First-principles data

Calculations on a Lu–vacancy defect pair (Lu(Hf)–V(O)) in baddeleyite-type HfO2 (charge 0, spin 1/2, on the O site with 3 Hf at a mean 2.08 Å, about C1 symmetry, nucleus: O with 3 Hf at 2.05 to 2.11 Å, 2.11 Å from the atom with the most spin) with DD-PBE0 on HSE06 geometries (remark: the sign means little, as η is near 1) yield a quadrupole coupling eQVzz/h of ¹⁷O of 1.32 MHz. Calculations on Hf on Zr's site next to Nb on Zr's site in monoclinic ZrO2 (space group P21/c) (charge -1, spin 1, about C1 symmetry, nucleus: O with 3 Zr at 2.13 to 2.24 Å and 1 Nb at 2.21 Å, 2.21 Å from the atom with the most spin) with r2SCAN on HSE06 geometries yield a quadrupole coupling eQVzz/h of ¹⁷O of -1.06 MHz and a net spin on the atom (in its Voronoi cell) of 0.057 electrons. Calculations on a Zn–Zr defect pair (Zn(Al)–Zr(Al)) in alpha-Al2O3 (space group R-3c) (charge +1, spin 1/2, about C1 symmetry, nucleus: O with 4 Al at 1.88 to 2.04 Å, 2.42 Å from the atom with the most spin) with r2SCAN on HSE06 geometries yield a quadrupole coupling eQVzz/h of ¹⁷O of -1.56 MHz and a net spin on the atom (in its Voronoi cell) of 0.195 electrons. With r2SCAN on HSE06 geometries, we obtain for C on O's site next to W on Hf's site in HfZrO4 (space group Pc) (polar orthorhombic phase, Hf and Zr in alternate (001) planes, charge +1, spin 1/2, on the O site with 2 Hf and 1 Zr at a mean 2.11 Å, about C1 symmetry, nucleus: O with 1 Hf at 2.14 Å, 2 Zr at 2.17 to 2.30 Å, 1 W at 2.18 Å and 1 O at 2.44 Å, 2.59 Å from the atom with the most spin) (remark: this charge is never the stable one) a quadrupole coupling eQVzz/h of ¹⁷O of -3.43 MHz and a net spin on the atom (in its Voronoi cell) of 0.072 electrons.